Computed values

| Formula | Space group | Functional | Real part of the dielectric function at 633 nm | Imaginary part of the relative permittivity at 633 nm |
|---|---|---|---|---|
| orthorhombic Ta$_{2}$CuAu | Pmm2 | r2SCAN | 8.8 | 21 |
| AgAu14Bi | P4/mmm | r2SCAN | -14 | 9.2 |
| tetragonal BaPd$_{3}$As | P4/nmm | r2SCAN | 2.5 | 19 |
| Ni4RuAl5 | P4/mmm | r2SCAN | -0.44 | 10 |
| rhombohedral Fe$_{3}$Co$_{4}$ | R$\bar{3}$m | r2SCAN | -4.2 | 18 |
| CoIrSb2 | P-3m1 | r2SCAN | -2.7 | 15 |
| SrAlSi | P63/mmc | r2SCAN | 8.8 | 5.1 |
| tetragonal Sr$_{4}$Ag$_{2}$O | I4/mmm | r2SCAN | -4.8 | 5.1 |